DFT results

Q: What does GGA-PBE give for the (110) facet of tetragonal WMoSi₄ (P4/mmm, No. 123) (d_slab = 4.5 Å)?
A: The density of states within about 0.2 eV of the Fermi energy is 0.704 states/eV per atom.

Q: What does GGA-PBE give for the (100) surface of Ag2In5 (C2/m) (5.0 Å film) (remark: doubtful)?
A: The density of states within about 0.2 eV of the Fermi energy is 0.548 states/eV per atom.

Task: estimate the MS2 result for tetragonal LaNi₂P₂ (I4/mmm, No. 139).
Answer: density of states within about 0.2 eV of the Fermi energy 0.380 states/eV per atom

Task: estimate the GGA-PBEsol result for the (100) facet of rutile VO₂ (P4₂/mnm, No. 136) (d_slab = 6.8 Å).
Answer: density of states within about 0.2 eV of the Fermi energy 0.428 states/eV per atom, spin polarization near the Fermi level 74.57 % and max. atomic spin moment m_s 1.126 μB

Task: estimate the LDA result for the (11-20) facet of rhombohedral TiCrC₂ (R-3m, No. 166) (d_slab = 5.9 Å) (remark: doubtful).
Answer: density of states within about 0.2 eV of the Fermi energy 0.576 states/eV per atom

Task: estimate the BLYP result for the (110) surface of Li (Im-3m) (12.1 Å film).
Answer: density of states within about 0.2 eV of the Fermi energy 0.516 states/eV per atom

Task: estimate the vdW-DF-C09 result for C54-TiSi₂.
Answer: density of states within about 0.2 eV of the Fermi energy 0.359 states/eV per atom

Q: What does GGA-PBEsol give for the (100) facet of monoclinic HfTiGa₂As₂ (C2, No. 5) (d_slab = 8.9 Å)?
A: The density of states within about 0.2 eV of the Fermi energy is 0.616 states/eV per atom.

Task: estimate the GGA-PBEsol result for the (11-20) facet of hcp Ti (d_slab = 5.9 Å) (remark: doubtful).
Answer: density of states within about 0.2 eV of the Fermi energy 1.227 states/eV per atom

Q: What does r²SCAN give for hcp Sr (P63/mmc)?
A: The density of states within about 0.2 eV of the Fermi energy is 1.343 states/eV per atom and the mean carrier speed at the Fermi energy is 3.190 10⁵ m/s.

Q: What does GGA-PBEsol give for the (010) facet of orthorhombic CoB₄ (Pnnm, No. 58) (d_slab = 8.0 Å)?
A: The density of states within about 0.2 eV of the Fermi energy is 0.332 states/eV per atom.

Q: What does GGA-PBE give for a freestanding sheet of monoclinic ZrMoSe₄ (Cm, No. 8) (1 ML)?
A: The density of states within about 0.2 eV of the Fermi energy is 0.559 states/eV per atom.

Task: estimate the r²SCAN result for the (11-20) facet of rhombohedral ZnAl₃C₃ (R3m, No. 160) (d_slab = 6.8 Å).
Answer: density of states within about 0.2 eV of the Fermi energy 0.412 states/eV per atom

Q: What does GGA-PBE give for the (110) facet of tetragonal AgCoAl (I4mm, No. 107) (d_slab = 12.2 Å)?
A: The density of states within about 0.2 eV of the Fermi energy is 0.682 states/eV per atom.

Q: What does LDA give for the (010) surface of PdNiGeSi (P21/m) (5.1 Å film) (remark: doubtful)?
A: The density of states within about 0.2 eV of the Fermi energy is 0.402 states/eV per atom.

Q: What does WC give for the (10-10) surface of CsZrBr3 (P63/mmc) (20.7 Å film)?
A: The density of states within about 0.2 eV of the Fermi energy is 0.514 states/eV per atom.

Q: What does LDA give for the (100) facet of orthorhombic AuCu (Pmmn, No. 59) (d_slab = 4.2 Å)?
A: The density of states within about 0.2 eV of the Fermi energy is 0.343 states/eV per atom.

Q: What does PBE+D3(BJ) give for monoclinic V₂PAsS₆ (Cm, No. 8)?
A: The density of states within about 0.2 eV of the Fermi energy is 0.511 states/eV per atom, the spin polarization near the Fermi level is 99.85 % and the max. atomic spin moment m_s is 1.807 μB.

Task: estimate the GGA-PBEsol result for simple cubic Ge (Pm-3m).
Answer: density of states within about 0.2 eV of the Fermi energy 0.460 states/eV per atom and mean carrier speed at the Fermi energy 14.24 10⁵ m/s

Q: What does GGA-PBE give for the (001) surface of Te (Pm-3m) (12.8 Å film)?
A: The density of states within about 0.2 eV of the Fermi energy is 0.572 states/eV per atom.

Task: estimate the AM05 result for the (100) facet of tetragonal SnSb (I-4m2, No. 119) (d_slab = 14.9 Å).
Answer: density of states within about 0.2 eV of the Fermi energy 0.498 states/eV per atom

Q: What does GGA-PBE give for a (100) film of TiNiSi2 (about 8 Å thick (on the ordered crystal's own axes), with Nb for the outermost Ti)?
A: The density of states within about 0.2 eV of the Fermi energy is 0.525 states/eV per atom.

Task: estimate the LDA result for tetragonal CaZrAl₂Pb₂ (I4mm, No. 107) (remark: doubtful).
Answer: density of states within about 0.2 eV of the Fermi energy 0.432 states/eV per atom

Q: What does LDA give for the (101) surface of HfWO4 (P4/mmm) (11.5 Å film)?
A: The density of states within about 0.2 eV of the Fermi energy is 0.571 states/eV per atom.